We ran r2SCAN+U on inverse weberite MnFeF$_{5}$·2H$_{2}$O and found that its H 1s orbital occupancy per atom is 0.3, its H 1s-band center vs. VBM (occupied states) is -7.84 eV, its F 2p orbital occupancy per atom is 5.7 and its F 2p-band center vs. VBM (occupied states) is -4.38 eV.